First-principles data

Within OFR2, NdH3O3 (space group P63/m) is found to have a density of states within about 0.4 eV of the Fermi level of 0.424 states/eV per atom, a spin polarisation near the Fermi level of 100 % and a largest spin moment on one atom of 2.298 μB.
Within PBEsol, a neutral Hf-on-V antisite (site 2 of 2) in HfV3C4 (space group R-3m) (32-atom cell, from the pure elements) is found to have a formation energy of -0.3 eV.
Within PBEsol, Cl substituting for Se (next to 1 Nb and 2 Ti) in a sheet of Nb2TiSe6 (1 in 18) (remark: doubtful) is found to have a substitution energy of -1.1 eV.
Within PBEsol, the (100) surface plane of SrCuIn3 (space group #107) (4.5 Å thick layer) is found to have a surface energy of 0.8 J/m².